| crystal | space group | system | method | remark | result |
|---|---|---|---|---|---|
| Ge3C (11-20) | #156 | 3.6 Å film | PBEsol | - | nearest-neighbor distance averaged over all atoms 2.018 Å; film thickness measured between the outermost atomic centers 3.199 Å; shortest interatomic distance 1.869 Å |
| Sc3InAlN5 | I4mm | (110) surface, 6.6 Å film | RPBE | doubtful: it includes the strain energy of another functional's geometry | surface energy σ 0.70 J m⁻² |
| CaNi2As2 (100) | #139 | 6.2 Å film | PBE | - | surface energy σ 0.95 J m⁻² |
| W3GeSi5 | Fmm2 | Ga substituting for Si (next to 3 Ge, 2 Si and 5 W), 1 in 15 | PW91 | doubtful: it includes the strain energy of another functional's geometry | substitutional energy 0.42 eV |